Crystal, Space group, Theory, Volume [Å³ per atom]
Y3BiO6, Ibca, r2SCAN+rVV10, 15
ruthenium(VI) oxide (RuO₃), P2₁2₁2, r2SCAN+rVV10, 12
Mn3Fe2Al3, P63/mcm, r²SCAN, 14
AlNiSi, P6̄2m, r²SCAN, 13
F₇FeNi₂, P1̄, r2SCAN+U, 11
FeMgY₄, F4̄3m, r²SCAN, 28
Fe2AlO4, Imma, r2SCAN+U, 10
F₆MgYb₂, Cmce, r²SCAN, 13
B₄C₂O₁₂Sb₂, P1, r2SCAN+rVV10, 12
Bi₂SSb₂Se₂, R3̄m, r2SCAN+D4, 29
Au₂MoPd₂Te₅, Cmcm, r2SCAN+rVV10, 23
As₂CdSn₂, R3̄m, r2SCAN+rVV10, 25
In2AlAsSe3, Cm, r2SCAN+rVV10, 27
CN₄Ni₂Zr, R3̄m, r2SCAN+rVV10, 12
BiGeS₄, P1̄, r2SCAN+rVV10, 27
Hf2SnO6, P21/c, r2SCAN+rVV10, 12